DFT results

Formula  Space group  System  Theory  Result
SnGe₂SiO₈  C2/m  +3% equibiaxial strain in (001), other strain components zero  DFT (LDA)  average distance from each atom to its closest neighbor 1.865 Å; smallest first-neighbour distance of tin 2.045 Å; largest Sn–ligand distance in the first coordination shell 2.060 Å
zirconium silicate (ZrSiO₄)  Imm2  +2.4% [100]/[001] shear strain  DFT (PBE)  average distance from each atom to its closest neighbor 1.713 Å; smallest first-neighbour distance of silicon 1.628 Å; largest Si–ligand distance in the first coordination shell 1.636 Å
Sn₃ZrS₃Se₅  P3m1  at the lattice parameters of TiSn₃S₃Se₅  rev-vdW-DF2  average distance from each atom to its closest neighbor 2.650 Å; average nearest-neighbor distance at the 6-coordinate Zr site 2.634 Å
RuGe  Pm-3m  at the lattice parameters of RuSi  DFT (r2SCAN)  average distance from each atom to its closest neighbor 2.525 Å; average nearest-neighbor distance at the 8-coordinate Ge site 2.525 Å
GeSi3C4  P3m1  +1.5% biaxial strain in the (0001) plane, other dimensions held  DFT (PBEsol)  average distance from each atom to its closest neighbor 1.906 Å; smallest first-neighbour distance of carbon 1.883 Å; largest C–ligand distance in the first coordination shell 2.000 Å
Cu₅W  P6₃22  +1.8% [1-100]/[11-20] shear strain  DFT (PBEsol)  average distance from each atom to its closest neighbor 2.538 Å; smallest first-neighbour distance of copper 2.525 Å; largest Cu–ligand distance in the first coordination shell 2.626 Å
FeCo  Imma  +1.6% equibiaxial strain in (001), other strain components zero  DFT (PBEsol)  average distance from each atom to its closest neighbor 2.423 Å; smallest first-neighbour distance of cobalt 2.423 Å; largest Co–ligand distance in the first coordination shell 2.832 Å
Y₂GeSiO₇  Cm  at the lattice parameters of In₂GeSiO₇  DFT (PBEsol)  average distance from each atom to its closest neighbor 1.756 Å; average nearest-neighbor distance at the 6-coordinate Y site 2.205 Å